Simulation summary

HfZrO2S2 [R3m] by r2SCAN+rVV10 → formation energy from the elements -2.77 eV per atom
VNi<sub>3</sub>S<sub>4</sub> [C2/m], double counting: fixed, kelvin: 600 by PBEsol+DMFT at 600 K with a fixed double counting, paramagnetic → PM-state E<sub>gap</sub> (DMFT) 0.0 eV, DMFT mass enhancement 2.6, Sommerfeld coefficient γ per formula unit from DMFT 57.2 mJ/(mol K²), DMFT long-time local moment along one axis in the paramagnetic state, maximum over sites 1.8 μ_B, maximum root-mean-square z component of the instantaneous local moment in DMFT 2.39 μ_B
LaCeAl2O6 [R32] by DFT (r2SCAN) → crystallographic density D<sub>x</sub> 6.58 g/cm^3, cohesive energy of the solid 6.81 eV per atom
Pd3S4Br2 [C2/m] by optB86b-vdW → formation energy from the elements -0.30 eV per atom
PdRhCaP<sub>2</sub> [I-4m2] by DFT (r2SCAN) → crystallographic density D<sub>x</sub> 6.45 g/cm^3, formation energy with respect to competing phases 60 meV atom⁻¹, cohesive energy of the solid 4.64 eV per atom, N(E<sub>F</sub>) 0.47 per eV per atom
VRhO<sub>4</sub> [P2/c] by hybrid DFT (HSE06) → calculated direct band gap 1.00 eV
Hf6Ti7B16 [Immm] by DFT (r2SCAN) → formation energy from the elements -0.88 eV per atom
CrCaF<sub>6</sub> [R-3] by DFT (r2SCAN) → magnetic moment 0.25 μB per atom
NaLi2 [P63/mmc] by DFT (r2SCAN) → crystallographic density D<sub>x</sub> 0.75 g/cm^3, formation energy with respect to competing phases 38 meV atom⁻¹, cohesive energy of the solid 1.37 eV per atom, N(E<sub>F</sub>) 0.43 per eV per atom
CoFe<sub>3</sub>B<sub>8</sub> [Pm] by DFT (r2SCAN) → maximum magnetic moment on an individual atom 0.61 μ_B, volume magnetization μ<sub>0M</sub> 0.14 T, Fermi-level spin polarization magnitude 93 %, energy gain of the FM state over the most stable alternative spin configuration 13 meV per magnetic atom
Pb3Zn3(TeO6)(PO4)2 [P321] by r2SCAN+rVV10 → crystallographic density D<sub>x</sub> 6.54 g/cm^3, formation energy with respect to competing phases -17 meV atom⁻¹, cohesive energy of the solid 4.65 eV per atom; vs measured: density 6.469 g/cm³ (trigonal, X-ray density, X-ray diffraction)
CeNaCs<sub>2</sub>Br<sub>6</sub> double perovskite by DFT (r2SCAN) → maximum magnetic moment on an individual atom 1.01 μ_B, volume magnetization μ<sub>0M</sub> 0.03 T, energy gain of the FM state over the most stable alternative spin configuration 0.0 meV per magnetic atom